First-principles data

compound; functional; remark; result
amorphous Si0.76Zr0.24O2; r2SCAN with HSE06's shift; a learned potential made the glass; "computed E_Tauc 5.947 eV; refractive index n at λ = 633 nm 1.616"
amorphous Ge0.27As0.29Te0.44; r2SCAN with HSE06's shift; "a learned potential made the glass; this method failed a lab check: Tauc gap, between like materials"; computed E_Tauc 0.602 eV
amorphous Al0.8Y0.12Sc0.08O1.5; r2SCAN with HSE06's shift; a learned potential made the glass; "computed E_Tauc 5.927 eV; refractive index n at λ = 633 nm 1.763"
amorphous Hf0.59Al0.29Zr0.12O1.855; r2SCAN with HSE06's shift; a learned potential made the glass; "computed E_Tauc 5.497 eV; refractive index n at λ = 633 nm 2.000"